Computed values

NiO(dmap) adsorbed on Ni(111) (dmap: 1-dimethylamino-2-propoxide) was studied in rev-vdW-DF2, where its shortest Ni(adsorbate)–Ni(surface) bond length equals 2.28 angstrom, its nearest surface Ni distance from adsorbate O equals 1.87 angstrom, its longest carbon-carbon bond length in the adsorbate equals 1.53 angstrom, its longest Ni-O bond length in the adsorbate equals 1.86 angstrom, its r(C–O) within the adsorbate equals 1.43 angstrom and its r(Ni–N) within the adsorbate equals 2.01 angstrom.
Within rev-vdW-DF2, Ni(CH2CHCH) on the Al/Ni-terminated (110) surface of NiAl is found to have a shortest Ni(adsorbate)–Ni(surface) bond length of 2.33 angstrom, a nearest surface Al distance from adsorbate Ni of 2.37 angstrom, a nearest surface Al distance from adsorbate C of 1.98 angstrom, a nearest surface Ni distance from adsorbate C of 2.04 angstrom, a longest C-H bond length in the adsorbate of 1.14 angstrom and a longest Ni-C bond length in the adsorbate of 2.12 angstrom.